Simulation summary

| formula | space group | theory | shear modulus of elasticity [GPa] | Young's modulus [GPa] | observed |
|---|---|---|---|---|---|
| half-Heusler HfCoSb | #216 | r2SCAN+rVV10 | 94 | 235 | Young's modulus = 192 GPa (half-Heusler, polycrystal, PEM) |
| Ge(SO₃)(SeO₃) | #198 | r2SCAN+rVV10 | 50 | 123 | - |
| Nb₃Mo₃Tc | #62 | DFT-r2SCAN | 108 | 281 | - |
| Zr₂AuN | #63 | DFT-r2SCAN | 84 | 218 | - |